Calculated properties

[DFT-r2SCAN] amorphous In-Zn oxide (In:Zn = 1:2), In atom (bonded to 5 O; 3.90 Å from the defect) at an O vacancy holding two H (charge +2; as one H on metal and a hydroxyl; the missing O was bonded to 2 In and 1 Zn; nearest metals Zn at 1.9 Å, In at 2.0 Å, In at 2.0 Å, In at 3.2 Å and Zn at 3.9 Å) (remark: such values missed their lab check, which had only other elements; a learned potential made the glass): C_Q (e²qQ/h) of ¹¹⁵In = 143 MHz, EFG tensor asymmetry = 0.87
[HSE06 on r2SCAN geometries] a-In-Ga-O (cation ratio In:Ga = 3:1), In atom (bonded to 5 O at 2.06 to 2.16 Å) (the higher in coupling of 2 such), defect-free quenched configuration #7 (remark: such values missed their lab check, which had only other elements; a learned potential made the glass): C_Q (e²qQ/h) of ¹¹⁵In = 301 MHz
[DFT-r2SCAN] a-In–Ga–Zn–O with cation ratio In:Ga:Zn = 3:2:1, In atom (bonded to 5 O; to 6 O without the defect; 2.74 Å from the defect) at an O vacancy (charge 0; the missing O was bonded to 2 In, 1 Ga and 1 Zn; nearest metals Zn at 1.5 Å, Ga at 1.7 Å, In at 2.2 Å, In at 2.7 Å and In at 3.2 Å) (remark: such values missed their lab check, which had only other elements; a learned potential made the glass; the sign means little, as η is near 1): C_Q (e²qQ/h) of ¹¹⁵In = 190 MHz, EFG tensor asymmetry = 0.94
[LAK on r2SCAN geometries] amorphous In-Zn oxide (In:Zn = 5:1), In atom (bonded to 5 O; to 6 O without the defect; 2.18 Å from the defect) at an O vacancy (charge +2; the missing O was bonded to 1 In and 2 Zn; nearest metals In at 2.2 Å, Zn at 2.3 Å, Zn at 2.5 Å, In at 3.2 Å and In at 3.7 Å) (remark: such values missed their lab check, which had only other elements; a learned potential made the glass): C_Q (e²qQ/h) of ¹¹⁵In = 294 MHz
[DFT-r2SCAN] amorphous In-Ga oxide (In:Ga = 2:1), In atom (bonded to 5 O at 2.09 to 2.33 Å), defect-free, quenched sample 4 (remark: such values missed their lab check, which had only other elements; a learned potential made the glass): C_Q (e²qQ/h) of ¹¹⁵In = 391 MHz, EFG tensor asymmetry = 0.26
[LAK on r2SCAN geometries] amorphous In-Ga-Zn oxide (In:Ga:Zn = 2:3:1), In atom (with a share of the trapped electrons; neighbours O at 2.14, 2.15 and 2.17 Å; nearest metal Ga at 2.69 Å; 1.69 Å from the defect) at an O vacancy (charge 0; the missing O was bonded to 1 In and 2 Ga; nearest metals Ga at 1.6 Å, In at 1.7 Å, Ga at 2.8 Å, Ga at 3.2 Å and Ga at 3.6 Å) (remark: such values missed their lab check, which had only other elements; a learned potential made the glass; includes a lasting rearrangement of the glass): C_Q (e²qQ/h) of ¹¹⁵In = -341 MHz, EFG tensor asymmetry = 0.22
[LAK on r2SCAN geometries] a-In-Zn-O (cation ratio In:Zn = 2:1), In atom (bonded to 5 O; 3.42 Å from the defect) at interstitial H (charge -1; as H on metal; nearest metals In at 1.9 Å, In at 1.9 Å, In at 2.5 Å, In at 3.1 Å and In at 3.4 Å) (remark: such values missed their lab check, which had only other elements; a learned potential made the glass; the structure isn't a minimum in HSE06; usually not the lowest form at this charge; includes a lasting rearrangement of the glass): C_Q (e²qQ/h) of ¹¹⁵In = -129 MHz
[HSE06 on r2SCAN geometries] a-In–Ga–Zn–O with cation ratio In:Ga:Zn = 10:1:1, In atom (bonded to 5 O at 2.11 to 2.33 Å), defect-free quenched configuration #6 (remark: such values missed their lab check, which had only other elements; a learned potential made the glass; the sign means little, as η is near 1): C_Q (e²qQ/h) of ¹¹⁵In = 185 MHz
[LAK on r2SCAN geometries] amorphous In-Zn oxide (In:Zn = 1:1), In atom (bonded to 6 O; 3.78 Å from the defect) at an O vacancy (charge 0; the missing O was bonded to 1 In and 2 Zn; nearest metals In at 1.2 Å, Zn at 1.8 Å, Zn at 1.8 Å, In at 3.4 Å and Zn at 3.5 Å) (remark: such values missed their lab check, which had only other elements; a learned potential made the glass): C_Q (e²qQ/h) of ¹¹⁵In = 143 MHz
[LAK on r2SCAN geometries] InGaZnO4 quenched into the amorphous state at 3 K ps⁻¹, In atom (bonded to 4 O and 1 H; to 5 O without the defect; 1.93 Å from the defect) at an O vacancy with one H 2.2 Å away (charge -1; as H on metal; the missing O was bonded to 1 In, 1 Ga and 2 Zn; the metals nearest to the vacant site are Ga at 1.7 Å, Zn at 1.8 Å, Zn at 2.3 Å, In at 2.4 Å and Zn at 2.9 Å) (remark: such values missed their lab check, which had only other elements; a learned potential made the glass; metals trap two of the electrons, and in HSE06 such forms are almost never as stable as charge +1): C_Q (e²qQ/h) of ¹¹⁵In = 247 MHz
[HSE06 on r2SCAN geometries] a-In-Ga-O (cation ratio In:Ga = 1:5), In atom (with a share of the trapped electrons; neighbours O at 2.09, 2.11, 2.25 and 2.33 Å; nearest metal Ga at 2.63 Å; 2.56 Å from the defect) at interstitial H (charge -1; as a hydroxyl; nearest metals Ga at 2.4 Å, In at 2.6 Å, Ga at 2.6 Å, Ga at 2.9 Å and In at 3.2 Å) (remark: such values missed their lab check, which had only other elements; a learned potential made the glass; metals trap two of the electrons, and in HSE06 such forms are almost never as stable as charge +1; includes a lasting rearrangement of the glass): C_Q (e²qQ/h) of ¹¹⁵In = 461 MHz, EFG tensor asymmetry = 0.17
[HSE06 on r2SCAN geometries] amorphous In-Ga oxide (In:Ga = 1:1), In atom (neighbours O at 2.05, 2.14, 2.20 and 2.42 Å; H at 1.74 Å; nearest metal Ga at 3.24 Å; 1.74 Å from the defect) at an O vacancy with one H 2.1 Å away (charge -1; as H on metal; the missing O was bonded to 2 In and 1 Ga; the metals nearest to the vacant site are Ga at 1.6 Å, In at 2.0 Å, In at 2.2 Å, In at 3.7 Å and Ga at 3.7 Å) (remark: such values missed their lab check, which had only other elements; a learned potential made the glass; it may ionize in a larger cell; metals trap two of the electrons, and in HSE06 such forms are almost never as stable as charge +1): C_Q (e²qQ/h) of ¹¹⁵In = -451 MHz, EFG tensor asymmetry = 0.27